r2SCAN predicts that Sr2Pt6SiAs (space group R-3m, No. 166) has a formation energy per atom of -0.81 eV per atom. r2SCAN gives BaCuO2 (space group P3121) a formation energy per atom of -1.77 eV per atom. r2SCAN+rVV10 predicts that C14H14BrNO3 (space group P-1, No. 2) has a formation energy per atom of -0.24 eV per atom. r2SCAN predicts that RbCm2F8 (space group C2/m, No. 12) has a formation energy per atom of -3.75 eV per atom. r2SCAN gives the Mg-Ni-Pd compound Mg4Ni3Pd (space group R-3m, No. 166) a formation energy per atom of -0.23 eV per atom. r2SCAN gives Zr5Si2Bi (space group I4/mcm, No. 140) a formation energy per atom of -0.78 eV per atom. r2SCAN+rVV10 gives ThTa6Cl18 (thorium tantalum chloride) (space group R-3, No. 148) a formation energy per atom of -1.77 eV per atom. r2SCAN predicts that ZrFeP (zirconium iron phosphide) (space group P-62m, No. 189) has a formation energy per atom of -1.02 eV per atom. r2SCAN gives Ti2IrAuAl2 (space group P-6m2) a formation energy per atom of -0.72 eV per atom. r2SCAN gives the Gd-Ni-Bi compound GdNiBi (space group F-43m, No. 216) a formation energy per atom of -0.72 eV per atom. r2SCAN gives the Mg-Rh-Au compound Mg5RhAu2 (space group Pbam, No. 55) a formation energy per atom of -0.49 eV per atom. r2SCAN+U+rVV10 predicts that TlFeCl4 (thallium iron chloride) (space group P2_1/m, No. 11) has a formation energy per atom of -1.10 eV per atom.